Compound, Space group, Case, Functional, Remark, Result
strontium magnesium iridium oxide SrMgIrO6, No. 149, "(11-20) surface plane, thickness t = 10.4 Å", r2SCAN, -, ionization energy 5.36 eV
HfTa2Co4Ge2Si2, Immm, -, PET-OMat-S (machine-learned potential), -, bulk modulus 195 GPa
Y6PtZn5 intermetallic, No. 65, "(010) surface plane, thickness t = 22.3 Å", PBEsol, -, work function 3.58 eV
calcium silver bismuth antimonide Ca4Ag4BiSb3, No. 6, -, r2SCAN, -, formation energy -0.76 eV/atom
(0001) NiGeO3 surface, No. 148, thickness t = 9.1 Å, HSE06, -, ionization energy 6.50 eV
Rb5H3Cl2, No. 12, "Va_Cl^{0} defect, 30-atom supercell", PBEsol, -, net spin moment of the cell 1 μB; largest spin moment on one atom 0.015 μB
NbPdCu4 intermetallic, No. 216, "Va_Cu^{0} defect, 24-atom supercell", r2SCAN, -, mean outward shift of the defect site's first shell of neighbours -0.128 Å; largest shift of a host atom 0.151 Å
hexagonal promethium oxide, -, "Pm_i^{0} defect, 30-atom supercell", HSE06, 4f levels left out, calculated widest gap near the Fermi level 3.901 eV; calculated gap between filled and empty levels 0.000 eV
aluminum tin sulfide AlSnS2, No. 140, -, r2SCAN, -, density of states within about 0.2 eV of the Fermi level 0.310 states/eV per atom
Sc6Ag5Cu intermetallic, No. 71, "Va_Sc^{0} defect (next to 6 Ag, 2 Cu and 6 Sc), 24-atom supercell", N12, -, density of states within about 0.4 eV of the Fermi level 1.022 states/eV per atom
TiPtS3Se, Cm, "neutral S vacancy (site 2 of 3), 36-atom cell, from the pure elements", rVV10, -, formation energy 1.68 eV
CuF3, C2/m, "sheet, 2 layers", r2SCAN+D3(BJ), -, ionization energy 10.16 eV